Relaxed structures from a DFT study of the aqueous equilibrium [Ge(OH)5]⁻ + C6H5NO2 ⇌ [Ge(C6H4NO2)(OH)4]⁻ + H2O; ligand, in any protonation state: picolinate

They can include metastable forms and fragments. Learned potentials proposed many of the starting structures.

A dissolved species (6 C, 1 Ge, 8 H, 1 N and 6 O atoms, charge -1, singlet), relaxed in B3LYP-D4 in a continuum of water:
22
pbc="F F F"
Ge -1.619 0.218 -0.602
N 0.26 -0.073 0.338
C 0.448 -0.278 1.645
C 1.729 -0.457 2.17
C 2.825 -0.421 1.307
C 2.612 -0.204 -0.057
C 1.306 -0.032 -0.504
C 0.944 0.215 -1.949
O 1.824 0.273 -2.816
O -0.314 0.353 -2.168
H -0.446 -0.299 2.268
H 1.854 -0.623 3.241
H 3.838 -0.56 1.691
H 3.437 -0.167 -0.768
O -2.55 -0.114 0.975
O -3.012 0.669 -1.749
O -1.638 -1.609 -1.018
O -1.308 2.026 -0.218
H -2.711 0.726 1.43
H -3.375 -0.142 -2.135
H -2.172 -2.065 -0.351
H -1.932 2.562 -0.729

A dissolved species (6 C, 1 Ge, 8 H, 1 N and 6 O atoms, charge -1, singlet), relaxed in B3LYP-D4 in a continuum of water:
22
pbc="F F F"
Ge 0.073 1.627 0.625
N -0.11 -0.402 0.023
C -0.913 -1.323 0.565
C -0.944 -2.63 0.078
C -0.118 -2.974 -0.993
C 0.717 -2 -1.549
C 0.69 -0.719 -1.008
C 1.544 0.416 -1.521
O 1.39 1.531 -0.897
O 2.316 0.244 -2.469
H -1.536 -0.998 1.399
H -1.61 -3.361 0.539
H -0.123 -3.989 -1.393
H 1.379 -2.222 -2.385
O 1.512 1.079 1.695
O -1.218 1.331 1.942
O -1.19 2.025 -0.716
O 0.469 3.415 0.938
H 1.159 0.849 2.567
H -1.303 2.138 2.47
H -2.065 2.009 -0.303
H -0.121 3.956 0.392

A dissolved species with 12 outer waters (6 C, 1 Ge, 32 H, 1 N and 18 O atoms, charge -1, singlet), relaxed in B3LYP-D4 in a continuum of water:
58
pbc="F F F"
Ge -0.429 0.175 0.592
N 1.234 -0.116 1.863
C 1.19 -0.467 3.15
C 2.361 -0.608 3.896
C 3.591 -0.379 3.278
C 3.62 -0.011 1.929
C 2.411 0.111 1.256
C 2.287 0.525 -0.185
O 3.279 0.795 -0.872
O 1.08 0.572 -0.621
H 0.2 -0.629 3.578
H 2.299 -0.893 4.947
H 4.521 -0.483 3.84
H 4.556 0.183 1.406
O -1.635 -0.287 1.922
O -1.606 0.547 -0.808
O -0.218 -1.637 0.092
O -0.344 1.995 1.081
H -2.184 0.474 2.185
H -1.966 -0.273 -1.197
H -0.577 -2.228 0.782
H -1.144 2.225 1.595
O -0.897 -2.19 -4.273
H -0.869 -3.056 -4.706
H 0.052 -1.974 -4.066
O -2.964 2.274 2.186
H -3.192 2.539 1.26
H -3.217 3.018 2.752
O 2.068 1.167 -3.477
H 2.532 1.134 -2.614
H 1.162 1.496 -3.256
O -0.494 3.915 -0.805
H 0.14 4.618 -0.602
H -0.363 3.219 -0.105
O -3.559 -3.696 -0.12
H -3.462 -4.636 -0.335
H -3.065 -3.217 -0.831
O -3.203 2.712 -0.513
H -2.544 3.413 -0.665
H -2.677 1.881 -0.658
O 2.03 -2.513 -1.057
H 1.202 -2.216 -0.588
H 2.006 -3.48 -1.025
O 1.666 -1.587 -3.645
H 1.819 -1.907 -2.723
H 1.805 -0.61 -3.608
O 1.707 3.2 2.402
H 0.979 2.71 1.94
H 2.123 2.542 2.977
O -2.082 -2.13 -1.789
H -1.308 -2.059 -1.173
H -1.695 -2.214 -2.694
O -1.915 -2.984 2.068
H -2.527 -3.247 1.345
H -1.985 -2.001 2.118
O -0.51 2.042 -2.879
H -0.409 2.844 -2.323
H -0.88 1.401 -2.225
